At the PET-MAD-S 1.6 (machine-learned potential) level, bcc In shows an elastic constant C11 of 28.28 GPa, an elastic constant C12 of 37.74 GPa and an elastic constant C44 of 3.83 GPa.